Calculated properties

amorphous mixed oxide of indium, gallium and zinc in the atomic proportions 1:2:1, In atom (neighbours O at 2.14, 2.15, 2.26 and 2.26 Å; H at 2.23 Å; nearest metal Zn at 3.02 Å; 1.71 Å from the defect) with the most spin in its sphere at an O vacancy holding one H (charge 0; as H on metal; the missing O was bonded to 2 In, 1 Ga and 1 Zn; nearest metals In at 1.7 Å, Zn at 1.9 Å, Ga at 2.5 Å, In at 2.7 Å and Zn at 3.9 Å) by LAK on r2SCAN geometries (remark: not checked against measurements; a learned potential made the glass; the isotropic part lacks core polarization; this form is never the stable one in HSE06) → isotropic ¹¹⁵In HFCC 2890 MHz, principal value of A(¹¹⁵In) with the smallest magnitude 2818 MHz, principal value of A(¹¹⁵In) with the second-largest magnitude 2823 MHz, largest-magnitude principal value of the ¹¹⁵In hyperfine tensor 3028 MHz
amorphous InGaZnO4 (a-InGaZnO4), In atom (neighbours O at 2.15, 2.17, 2.27 and 2.37 Å; nearest metal Zn at 2.95 Å; 2.23 Å from the defect) with the most spin in its sphere at an O vacancy holding one H (charge 0; as H on metal; the missing O was bonded to 2 In, 1 Ga and 1 Zn; nearest metals Ga at 2.1 Å, In at 2.2 Å, Zn at 2.3 Å, In at 2.3 Å and Zn at 3.3 Å) by HSE06 on r2SCAN geometries (remark: not checked against measurements; a learned potential made the glass; the structure isn't a minimum in HSE06; it may ionize in a larger cell; this method's Ga and In couplings were 30 to 70% too small in two measured radicals; the isotropic part lacks core polarization; this form is never the stable one in HSE06) → isotropic ¹¹⁵In HFCC 7071 MHz, principal value of A(¹¹⁵In) with the smallest magnitude 6989 MHz, principal value of A(¹¹⁵In) with the second-largest magnitude 6991 MHz, largest-magnitude principal value of the ¹¹⁵In hyperfine tensor 7232 MHz
amorphous mixed oxide of indium, gallium and zinc in the atomic proportions 10:1:1, In atom (neighbours O at 2.09, 2.11 and 2.27 Å; nearest metal In at 3.20 Å; 2.19 Å from the defect) with the most spin in its sphere at an O vacancy (charge +1; the missing O was bonded to 3 In and 1 Zn; nearest metals In at 2.2 Å, In at 2.2 Å, Zn at 2.7 Å, In at 2.8 Å and Zn at 3.7 Å) by r2SCAN (remark: not checked against measurements; a learned potential made the glass; this method's Ga and In couplings were 30 to 70% too small in two measured radicals; the isotropic part lacks core polarization; this form is never the stable one in HSE06) → isotropic ¹¹⁵In HFCC 4510 MHz, principal value of A(¹¹⁵In) with the smallest magnitude 4423 MHz, principal value of A(¹¹⁵In) with the second-largest magnitude 4424 MHz, largest-magnitude principal value of the ¹¹⁵In hyperfine tensor 4681 MHz
amorphous In-Ga-Zn oxide (In:Ga:Zn = 2:1:3), In atom (neighbours O at 2.07, 2.18, 2.19, 2.19, 2.32 and 2.52 Å; nearest metal Zn at 2.98 Å; 4.1 Å from the defect) at an O vacancy (charge +1; the missing O was bonded to 1 Ga and 2 Zn; nearest metals Ga at 1.7 Å, Zn at 2.0 Å, Zn at 2.1 Å, Zn at 3.0 Å and Ga at 3.5 Å) by LAK on r2SCAN geometries (remark: not checked against measurements; a learned potential made the glass; the isotropic part lacks core polarization; this form is never the stable one in HSE06) → isotropic ¹¹⁵In HFCC 54.0 MHz, principal value of A(¹¹⁵In) with the smallest magnitude 52.9 MHz, principal value of A(¹¹⁵In) with the second-largest magnitude 53.1 MHz, largest-magnitude principal value of the ¹¹⁵In hyperfine tensor 56.0 MHz
amorphous mixed oxide of indium, gallium and zinc in the atomic proportions 2:1:2, In atom (neighbours O at 2.14, 2.15, 2.27 and 2.30 Å; nearest metal Zn at 3.29 Å; 2.18 Å from the defect) with the most spin in its sphere at an O vacancy (charge +1; the missing O was bonded to 1 In and 3 Zn; nearest metals In at 2.2 Å, Zn at 2.2 Å, Zn at 2.3 Å, Zn at 2.5 Å and Zn at 3.7 Å) by r2SCAN (remark: not checked against measurements; a learned potential made the glass; it may ionize in a larger cell; this method's Ga and In couplings were 30 to 70% too small in two measured radicals; the isotropic part lacks core polarization; this form is never the stable one in HSE06) → isotropic ¹¹⁵In HFCC 4689 MHz, principal value of A(¹¹⁵In) with the smallest magnitude 4620 MHz, principal value of A(¹¹⁵In) with the second-largest magnitude 4625 MHz, largest-magnitude principal value of the ¹¹⁵In hyperfine tensor 4822 MHz
a-InGaO (In:Ga = 1:1), In atom (neighbours O at 2.07, 2.10, 2.10, 2.29, 2.32 and 2.55 Å; nearest metal Ga at 3.18 Å; 4.02 Å from the defect) at an O vacancy (charge +1; the missing O was bonded to 3 Ga; nearest metals Ga at 1.8 Å, Ga at 2.0 Å, Ga at 2.5 Å, In at 3.4 Å and Ga at 3.9 Å) by r2SCAN (remark: not checked against measurements; a learned potential made the glass; it may ionize in a larger cell; this method's Ga and In couplings were 30 to 70% too small in two measured radicals; the isotropic part lacks core polarization; this form is never the stable one in HSE06) → isotropic ¹¹⁵In HFCC 172 MHz, principal value of A(¹¹⁵In) with the smallest magnitude 167 MHz, principal value of A(¹¹⁵In) with the second-largest magnitude 168 MHz, largest-magnitude principal value of the ¹¹⁵In hyperfine tensor 181 MHz
amorphous In-Ga oxide (In:Ga = 1:2), In atom (neighbours O at 2.10, 2.12, 2.13, 2.16, 2.23 and 2.42 Å; nearest metal In at 3.08 Å; 6.12 Å from the defect) at an O vacancy (charge +1; the missing O was bonded to 1 In and 2 Ga; nearest metals Ga at 1.7 Å, In at 1.9 Å, Ga at 2.3 Å, In at 2.7 Å and Ga at 3.5 Å) by HSE06 on r2SCAN geometries (remark: not checked against measurements; a learned potential made the glass; this method's Ga and In couplings were 30 to 70% too small in two measured radicals; the isotropic part lacks core polarization; this form is never the stable one in HSE06) → isotropic ¹¹⁵In HFCC 74.8 MHz, principal value of A(¹¹⁵In) with the smallest magnitude 73.4 MHz, principal value of A(¹¹⁵In) with the second-largest magnitude 73.4 MHz, largest-magnitude principal value of the ¹¹⁵In hyperfine tensor 77.7 MHz
amorphous In-Ga-Zn oxide (In:Ga:Zn = 1:1:2), In atom (neighbours O at 2.07, 2.10, 2.13, 2.14 and 2.36 Å; nearest metal Ga at 3.13 Å; 4.28 Å from the defect) at an O vacancy (charge +1; the missing O was bonded to 1 In, 1 Ga and 2 Zn; nearest metals Zn at 1.8 Å, In at 2.0 Å, Zn at 2.3 Å, Ga at 2.5 Å and Zn at 3.2 Å) by LAK on r2SCAN geometries (remark: not checked against measurements; a learned potential made the glass; it may ionize in a larger cell; the isotropic part lacks core polarization; this form is never the stable one in HSE06) → isotropic ¹¹⁵In HFCC 60.8 MHz, principal value of A(¹¹⁵In) with the smallest magnitude 59.7 MHz, principal value of A(¹¹⁵In) with the second-largest magnitude 60.5 MHz, largest-magnitude principal value of the ¹¹⁵In hyperfine tensor 62.3 MHz
a-InGaO (In:Ga = 2:1), In atom (neighbours O at 2.03, 2.11, 2.11, 2.21 and 2.23 Å; nearest metal Ga at 2.97 Å; 4.57 Å from the defect) at an O vacancy (charge +1; the missing O was bonded to 2 In and 2 Ga; nearest metals In at 1.8 Å, Ga at 2.0 Å, In at 2.3 Å, Ga at 2.8 Å and Ga at 3.4 Å) by r2SCAN (remark: not checked against measurements; a learned potential made the glass; it may ionize in a larger cell; this method's Ga and In couplings were 30 to 70% too small in two measured radicals; the isotropic part lacks core polarization; this form is never the stable one in HSE06) → isotropic ¹¹⁵In HFCC 135 MHz, principal value of A(¹¹⁵In) with the smallest magnitude 132 MHz, principal value of A(¹¹⁵In) with the second-largest magnitude 133 MHz, largest-magnitude principal value of the ¹¹⁵In hyperfine tensor 140 MHz
amorphous mixed oxide of indium, gallium and zinc in the atomic proportions 5:1:6, In atom (neighbours O at 2.07, 2.10, 2.14 and 2.14 Å; nearest metal Zn at 3.01 Å; 2.26 Å from the defect) at an O vacancy (charge +1; the missing O was bonded to 3 In and 1 Zn; nearest metals Zn at 1.8 Å, In at 2.3 Å, In at 2.5 Å, In at 2.8 Å and In at 2.9 Å) by LAK on r2SCAN geometries (remark: not checked against measurements; a learned potential made the glass; it may ionize in a larger cell; the isotropic part lacks core polarization; this form is never the stable one in HSE06) → isotropic ¹¹⁵In HFCC 1138 MHz, principal value of A(¹¹⁵In) with the smallest magnitude 1093 MHz, principal value of A(¹¹⁵In) with the second-largest magnitude 1096 MHz, largest-magnitude principal value of the ¹¹⁵In hyperfine tensor 1226 MHz
amorphous mixed oxide of indium, gallium and zinc in the atomic proportions 3:2:1, In atom (neighbours O at 2.11, 2.12, 2.13 and 2.23 Å; nearest metal Ga at 3.09 Å; 1.96 Å from the defect) with the most spin in its sphere at an O vacancy (charge +1; the missing O was bonded to 1 In, 2 Ga and 1 Zn; nearest metals In at 2.0 Å, Ga at 2.0 Å, Zn at 2.5 Å, Ga at 2.5 Å and Ga at 3.5 Å) by LAK on r2SCAN geometries (remark: not checked against measurements; a learned potential made the glass; the isotropic part lacks core polarization; this form is never the stable one in HSE06) → isotropic ¹¹⁵In HFCC 1633 MHz, principal value of A(¹¹⁵In) with the smallest magnitude 1549 MHz, principal value of A(¹¹⁵In) with the second-largest magnitude 1550 MHz, largest-magnitude principal value of the ¹¹⁵In hyperfine tensor 1801 MHz
a-InZnO (In:Zn = 1:1), In atom (neighbours O at 2.11, 2.16, 2.19, 2.20, 2.26 and 2.37 Å; nearest metal Zn at 2.92 Å; 5.16 Å from the defect) at an O vacancy (charge +1; the missing O was bonded to 2 In and 2 Zn; nearest metals Zn at 1.9 Å, In at 2.0 Å, In at 2.1 Å, Zn at 2.3 Å and Zn at 3.1 Å) by LAK on r2SCAN geometries (remark: not checked against measurements; a learned potential made the glass; it may ionize in a larger cell; the isotropic part lacks core polarization; this form is never the stable one in HSE06) → isotropic ¹¹⁵In HFCC 73.0 MHz, principal value of A(¹¹⁵In) with the smallest magnitude 71.0 MHz, principal value of A(¹¹⁵In) with the second-largest magnitude 71.0 MHz, largest-magnitude principal value of the ¹¹⁵In hyperfine tensor 76.0 MHz
amorphous In-Zn oxide (In:Zn = 1:2), In atom (neighbours O at 2.08, 2.14, 2.15, 2.15 and 2.27 Å; nearest metal Zn at 3.05 Å; 4.98 Å from the defect) at an O vacancy (charge +1; the missing O was bonded to 1 In and 2 Zn; nearest metals Zn at 1.9 Å, In at 2.0 Å, Zn at 2.9 Å, Zn at 3.3 Å and Zn at 3.4 Å) by HSE06 on r2SCAN geometries (remark: not checked against measurements; a learned potential made the glass; it may ionize in a larger cell; this method's Ga and In couplings were 30 to 70% too small in two measured radicals; the isotropic part lacks core polarization; this form is never the stable one in HSE06) → isotropic ¹¹⁵In HFCC 55.5 MHz, principal value of A(¹¹⁵In) with the smallest magnitude 54.1 MHz, principal value of A(¹¹⁵In) with the second-largest magnitude 54.3 MHz, largest-magnitude principal value of the ¹¹⁵In hyperfine tensor 58.3 MHz
amorphous mixed oxide of indium, gallium and zinc in the atomic proportions 3:1:2, In atom (neighbours O at 2.08, 2.11, 2.13, 2.21 and 2.22 Å; H at 2.08 Å; nearest metal Zn at 3.09 Å; 2.08 Å from the defect) at interstitial H (charge 0; as H on metal; nearest metals Zn at 1.9 Å, In at 2.1 Å, In at 2.4 Å, Zn at 2.8 Å and In at 3.3 Å) by HSE06 on r2SCAN geometries (remark: a learned potential made the glass; the structure isn't a minimum in HSE06; this method's Ga and In couplings were 30 to 70% too small in two measured radicals; the isotropic part lacks core polarization; this form is never the stable one in HSE06) → isotropic ¹¹⁵In HFCC -317 MHz, principal value of A(¹¹⁵In) with the smallest magnitude -301 MHz, principal value of A(¹¹⁵In) with the second-largest magnitude -322 MHz, largest-magnitude principal value of the ¹¹⁵In hyperfine tensor -328 MHz
amorphous mixed oxide of indium, gallium and zinc in the atomic proportions 1:3:2, In atom (neighbours O at 2.10, 2.17, 2.23, 2.25, 2.33 and 2.33 Å; nearest metal Zn at 3.27 Å; 5.01 Å from the defect) at an O vacancy (charge +1; the missing O was bonded to 2 Ga and 1 Zn; nearest metals Ga at 1.7 Å, Ga at 1.7 Å, Zn at 2.6 Å, Ga at 3.3 Å and Zn at 3.5 Å) by LAK on r2SCAN geometries (remark: not checked against measurements; a learned potential made the glass; the isotropic part lacks core polarization; this form is never the stable one in HSE06) → isotropic ¹¹⁵In HFCC 76.8 MHz, principal value of A(¹¹⁵In) with the smallest magnitude 74.1 MHz, principal value of A(¹¹⁵In) with the second-largest magnitude 74.4 MHz, largest-magnitude principal value of the ¹¹⁵In hyperfine tensor 81.9 MHz
amorphous mixed oxide of indium, gallium and zinc in the atomic proportions 2:3:1, In atom (neighbours O at 2.05, 2.09, 2.13, 2.34 and 2.38 Å; nearest metal Ga at 3.18 Å; 2.23 Å from the defect) at an O vacancy (charge +1; the missing O was bonded to 2 In and 2 Ga; nearest metals Ga at 1.8 Å, Ga at 2.1 Å, In at 2.2 Å, In at 2.5 Å and Zn at 3.3 Å) by r2SCAN (remark: not checked against measurements; a learned potential made the glass; this method's Ga and In couplings were 30 to 70% too small in two measured radicals; the isotropic part lacks core polarization; this form is never the stable one in HSE06) → isotropic ¹¹⁵In HFCC 159 MHz, principal value of A(¹¹⁵In) with the smallest magnitude 151 MHz, principal value of A(¹¹⁵In) with the second-largest magnitude 154 MHz, largest-magnitude principal value of the ¹¹⁵In hyperfine tensor 171 MHz
amorphous mixed oxide of indium, gallium and zinc in the atomic proportions 3:1:1, In atom (neighbours O at 2.07, 2.14, 2.14, 2.21 and 2.27 Å; nearest metal Ga at 2.98 Å; 2.26 Å from the defect) at an O vacancy (charge +1; the missing O was bonded to 3 In and 1 Zn; nearest metals In at 2.1 Å, In at 2.3 Å, Zn at 2.6 Å, In at 2.7 Å and Zn at 2.9 Å) by r2SCAN (remark: not checked against measurements; a learned potential made the glass; it may ionize in a larger cell; this method's Ga and In couplings were 30 to 70% too small in two measured radicals; the isotropic part lacks core polarization; this form is never the stable one in HSE06) → isotropic ¹¹⁵In HFCC 1009 MHz, principal value of A(¹¹⁵In) with the smallest magnitude 988 MHz, principal value of A(¹¹⁵In) with the second-largest magnitude 990 MHz, largest-magnitude principal value of the ¹¹⁵In hyperfine tensor 1049 MHz
amorphous mixed oxide of indium, gallium and zinc in the atomic proportions 2:1:1, In atom (neighbours O at 2.11, 2.13, 2.15, 2.28, 2.29 and 2.48 Å; H at 2.03 Å; nearest metal Zn at 2.87 Å; 2.03 Å from the defect) at an O vacancy holding one H (charge 0; as H on metal; the missing O was bonded to 3 In and 1 Zn; nearest metals In at 1.8 Å, Zn at 2.1 Å, In at 2.2 Å, In at 2.4 Å and Ga at 3.3 Å) by HSE06 on r2SCAN geometries (remark: not checked against measurements; a learned potential made the glass; it may ionize in a larger cell; this method's Ga and In couplings were 30 to 70% too small in two measured radicals; the isotropic part lacks core polarization; this form is never the stable one in HSE06) → isotropic ¹¹⁵In HFCC 86.0 MHz, principal value of A(¹¹⁵In) with the smallest magnitude 76.0 MHz, principal value of A(¹¹⁵In) with the second-largest magnitude 76.0 MHz, largest-magnitude principal value of the ¹¹⁵In hyperfine tensor 106 MHz
a-InZnO (In:Zn = 5:1), In atom (neighbours O at 2.05, 2.23, 2.27 and 2.30 Å; nearest metal In at 3.10 Å; 1.74 Å from the defect) with the most spin in its sphere at an O vacancy (charge +1; the missing O was bonded to 3 In and 1 Zn; nearest metals In at 1.7 Å, Zn at 2.4 Å, In at 2.7 Å, In at 2.9 Å and In at 2.9 Å) by r2SCAN (remark: not checked against measurements; a learned potential made the glass; it may ionize in a larger cell; this method's Ga and In couplings were 30 to 70% too small in two measured radicals; the isotropic part lacks core polarization; this form is never the stable one in HSE06) → isotropic ¹¹⁵In HFCC 3878 MHz, principal value of A(¹¹⁵In) with the smallest magnitude 3826 MHz, principal value of A(¹¹⁵In) with the second-largest magnitude 3831 MHz, largest-magnitude principal value of the ¹¹⁵In hyperfine tensor 3978 MHz
amorphous mixed oxide of indium, gallium and zinc in the atomic proportions 4:2:3, In atom (neighbours O at 2.03, 2.08, 2.09 and 2.54 Å; nearest metal Ga at 3.05 Å; 1.94 Å from the defect) with the most spin in its sphere at an O vacancy (charge +1; the missing O was bonded to 2 In and 2 Zn; nearest metals In at 1.9 Å, Zn at 2.2 Å, In at 2.3 Å, Zn at 2.6 Å and In at 3.4 Å) by LAK on r2SCAN geometries (remark: not checked against measurements; a learned potential made the glass; the isotropic part lacks core polarization; this form is never the stable one in HSE06) → isotropic ¹¹⁵In HFCC 2502 MHz, principal value of A(¹¹⁵In) with the smallest magnitude 2417 MHz, principal value of A(¹¹⁵In) with the second-largest magnitude 2422 MHz, largest-magnitude principal value of the ¹¹⁵In hyperfine tensor 2666 MHz